DFT results

| compound | space group | case | theory | remark | result |
|---|---|---|---|---|---|
| wurtzite GaN | P63mc, No. 186 | S–vacancy defect pair (SN–VGa), μ_tot(q = 0) = 2 μB, μ_tot(q = -1) = 1 μB | HSE06 + one-dimensional multiphonon theory | from an extrapolated curve; other routes probably dominate; such values missed their lab check badly, and real capture can be far faster | direct multiphonon hole capture cross-section at 300 K, charge state -1 1.3e-18 cm²; direct multiphonon hole capture cross-section at 150 K, charge state -1 9.4e-19 cm²; direct multiphonon hole capture cross-section at 450 K, charge state -1 2.9e-18 cm²; Cp (300 K, direct multiphonon capture, defect charge q = -1 before capture) 1.3e-11 cm³/s; Ea(σp) near 300 K, q = -1 before capture 0.04 eV |
| β-Ga2O3 | C2/m, No. 12 | N–vacancy defect pair (NO–VO), O sites with 3 Ga ligands, mean bond length 1.91 Å, and 4 Ga ligands, mean bond length 2.01 Å, net spin moment 0 μB when the charge is +1 and 1 μB when it is 0, metastable geometry at charge +1 | HSE06 + one-dimensional multiphonon theory | one charge is never the lowest (negative U); one vibration describes it poorly; from an extrapolated curve; other routes probably dominate; such values missed their lab check badly, and real capture can be far faster | direct multiphonon electron capture cross-section at 300 K, charge state +1 1.6e-18 cm²; direct multiphonon electron capture cross-section at 150 K, charge state +1 1.1e-23 cm²; direct multiphonon electron capture cross-section at 450 K, charge state +1 9.7e-17 cm²; Cn (300 K, direct multiphonon capture, defect charge q = +1 before capture) 3.7e-11 cm³/s; thermal activation energy of σn near 300 K, electron capture at q = +1 0.32 eV |
| monoclinic HfO2 | P21/c | N on O's site next to a vacancy of O, on the O site with 4 Hf neighbours at a mean 2.20 Å and the O site with 3 Hf neighbours at a mean 2.08 Å, net spin 1 μB at charge 0 and 0 μB at charge -1, in a metastable form at charge -1 | DD-r²SCAN + one-dimensional multiphonon theory with HSE06 coupling | such values missed their lab check badly, and real capture can be far faster | direct multiphonon electron capture cross-section at 300 K, charge state 0 5.2e-17 cm² |
| beta-Si3N4 | P63/m, No. 176 | C–Ti defect pair (CSi–TiSi), μ_tot(q = +1) = 1 μB, μ_tot(q = 0) = 0 μB, q = 0 in a metastable atomic configuration | HISS + one-dimensional multiphonon theory with HSE06 coupling | such values missed their lab check badly, and real capture can be far faster | direct multiphonon hole capture cross-section at 300 K, charge state 0 1.2e-15 cm² |